Computed values

methylated amorphous SiO2 with 2.8 × 10¹⁴ Si-CH3/cm² and 1.4 × 10¹⁴ OH/cm² (SiOCH model), reaction O-H* + Ru(tmm)(CO)3 → O-Ru(CO)3(tmm·H)* (Ru(tmm)(CO)3 = tricarbonyl(trimethylenemethane)ruthenium) at a full inhibitor layer of methanesulfonic acid (bound by MeSO3H + OH* → CH3SO3* + H2O; 0.7 per nm²), cell footprint 1.45 nm², gas pressure set to 10 Pa by transition-state theory on ωB97M-V//r²SCAN+rVV10 (remark: not checked against measurements; one patch of a glass that a learned potential made; the slab may have a lower form; with estimated vibrations) → decadic logarithm of the rate coefficient in s⁻¹ for reaction out of the adsorbed state at 250 °C -12.0